Q: What does PBEsol give for AlGa2N2As in P3m1, trigonal (pressure: 2 GPa) (remark: without LO-TO splitting)?
A: The top optical phonon is 690 cm-1.

Task: estimate the HSE06 result for SnInNb6 in Pm-3, cubic (uniaxial strain ε = -1% along [001]).
Answer: theoretical band gap 0.00 eV

Q: What does HSE06 give for MgAgSr2 in Amm2, orthorhombic (remark: doubtful: it relaxed to a cell whose proportions differ from the given one's by over 8%)?
A: The volume is 36.3 Å³/atom.

Task: estimate the r2SCAN-L result for InPd2Zn in Fm-3m, cubic.
Answer: volume 16.1 Å³/atom